Computed values

gas-phase protolysis Mo(CH2CHCH2)Cp(CO)2 + HBr → MoCpBr(CO)2 + CH3CHCH2 | ωB97M-V//ωB97X-D3(BJ) | Eckart tunneling correction factor for the highest transition state at 100 °C: 1.9 | Eckart tunneling correction factor for the highest transition state at 200 °C: 1.5 | Eckart tunneling correction factor for the highest transition state at 300 °C: 1.3 | Eckart tunneling correction factor for the highest transition state at 400 °C: 1.2
the gas-phase abstraction Ta(CH3O)5 + CH3 → Ta(CH3O)4(HCHO) + CH4 | ωB97M-V//ωB97X-D3(BJ) | Eckart tunneling correction factor for the highest transition state at 100 °C: 9 | Eckart tunneling correction factor for the highest transition state at 200 °C: 3.6 | Eckart tunneling correction factor for the highest transition state at 300 °C: 2.4 | Eckart tunneling correction factor for the highest transition state at 400 °C: 1.9